Computed values

When the point defect I_Br in Ba3InSe4Br (Fmmm, no. 69) (1 in 4) is calculated with BEEF-vdW (remark: doubtful: it includes the strain energy of another functional's geometry), the energy of substitution is 0.81 eV.

We ran DFT (PBEsol) on the point defect Nb_i[0] in NbMoN (P3m1, no. 156) (27-atom cell, from the pure elements) (remark: doubtful: two programs disagree under PBEsol) and found that its ΔEf is 5.09 eV.

We ran PBEsol+SOC on the (110) face of Ti2Ag3 (P4/nmm, no. 129) (4.7 Å film) (remark: doubtful: it includes the strain energy of another functional's geometry) and found that its γ_surf is 1.50 J/m2.

We ran HSEsol on the (010) face of Cs2In2As2O (C2/m, no. 12) (10.8 Å film) and found that its theoretical minimum vertical band gap is 1.509 eV.

We ran GAM on the (11-20) face of CoAg2Cu3 (P-3m1, no. 164) (8.0 Å film) and found that its total magnetic moment per atom is 0.29 μB/atom.

We ran r²SCAN-L on TaV2W3 (P4/mmm, no. 123) and found that its electronic density of states near the Fermi level (within about 0.4 eV) is 0.851 states/eV per atom.

When LaTaN2O (Pbcm, no. 57) is calculated with DFT (PBEsol), the compression modulus is 217 GPa.

We ran DFT (r2SCAN) on the point defect Bi_Te (6-fold site) in La2Te3MoO12 (Pnma, no. 62) (1 in 12) and found that its energy of substitution is 1.18 eV.

When the (100) surface of Ru2Co3 (C2/m) (7.2 Å film) is calculated with hybrid DFT (HSE06), the vacuum work function is 4.39 eV.

We ran hybrid DFT (HSE06) on Ti2V3Fe (R-3m, no. 166) and found that its enthalpy of formation is 0.03 eV atom⁻¹.

When the (110) surface of Ti4Ta4W3 (C2/m) (13.4 Å film) is calculated with PET-OMat-S (machine-learned potential), the γ_surf is 2.34 J/m2.

When a sheet of In2SeS (P63mc, no. 186) (1 layer) is calculated with r²SCAN+D3(BJ), the hole effective mass (harmonic mean over directions) is 3.902 m_0.